crystal	space group	system	functional	remark	result
BaPdLi2	R-3m	-	r2SCAN	-	V/N 25.4 Å³ per atom
CuMgScSn	F-43m	-	PET-OMAD-S (machine-learned potential)	-	V/N 18.7 Å³ per atom
CGeSi6	P3m1	on the lattice of SnSi6C	v2-sregTM	-	mean density of states in a window of roughly ±0.2 eV centred on EF 0.075 states/eV per atom
Co2Ta3W	Fmm2	+0.75% biaxial strain in the (001) plane	r2SCAN	-	V/N 15.0 Å³ per atom
PSeZr	Immm	-	HSE06	-	mean density of states in a window of roughly ±0.2 eV centred on EF 0.132 states/eV per atom
silicon diselenide	P4_12_12	-	AM05	-	mean density of states in a window of roughly ±0.4 eV centred on EF 0.228 states/eV per atom
WRu5Si4	P4/mmm	-	AM05	doubtful	mean density of states in a window of roughly ±0.2 eV centred on EF 0.251 states/eV per atom
ordered MgS0.5Se0.5	I-42d	-	r2SCAN	-	lattice parameter along the a axis 5.807 angstrom; unit cell dimension c 11.59 angstrom; density 2.714 g/cm^3; mean NN distance 2.487 angstrom; Mg–neighbour distance averaged over the 4 closest atoms 2.514 angstrom